| compound | space group | functional | result |
|---|---|---|---|
| matlockite-type BiOI | - | r2SCAN+rVV10 | distance to the next valence band 0.00 eV |
| SrPuRuO6 | P-31c | HSE | calculated band gap 2.30 eV |
| Mg6Ir2Cu | P-3m1 | r²SCAN | field gradient Vzz (Cu) 1.11 ×10²¹ V/m²; field gradient's asymmetry (Cu) 0.00; quadrupole coupling size (Cu) 5.91 MHz; highest NQR line (Cu) 2.96 MHz |
| KHIF | Cm | r2SCAN+rVV10 | volume 23.8 Å³/atom |
| TaPdAu2 | P21/m | r²SCAN | states at Fermi level with spin-orbit coupling 0.49 per eV per atom |
| Ba5Pd2Sn | I4/mcm | r²SCAN | net moment 0.05 μB/atom |
| Zr6InSb2 | P-62m | r²SCAN | states at the Fermi level per eV per atom of its element (Zr 4d) 0.43; states at the Fermi level per eV per atom of its element (In 5s) 0.009; states at the Fermi level per eV per atom of its element (In 5p) 0.051; states at the Fermi level per eV per atom of its element (Sb 5s) 0.002; states at the Fermi level per eV per atom of its element (Sb 5p) 0.056 |
| TlAuSe | Pmma | r2SCAN+rVV10 | hole mass (along b) 0.33 m_e; hole mass (along c) 0.43 m_e; hole mass (along a) 1.3 m_e |